With r²SCAN+rVV10, we obtain for a surface N atom (bonded to H and 5 Ti; level with the adsorbate-free surface's top heavy atom) beside reacted HCOOH (split into CHO2 (on Ti) and H (on N)) on bare TiN(100) (coverage 0.86 per nm²) (remark: other products may be lower) a bond length N-H of 1.02 Å, a shortest bond length N-Ti of 2.20 Å and a longest bond length N-Ti of 2.26 Å.
With ωB97X-D3(BJ), we obtain for the TiI4 + H2O2 → Ti(OOH)I3 + HI protolysis transition state in the gas phase (singlet path) a Ti-I distance (breaking bond) of 3.69 Å, a Ti-I Mayer bond order (breaking bond) of 0.14, a H-O distance (breaking bond) of 1.19 Å, a H-O Mayer bond order (breaking bond) of 0.47, a Ti-O distance (forming bond) of 2.00 Å and a Ti-O Mayer bond order (forming bond) of 1.06.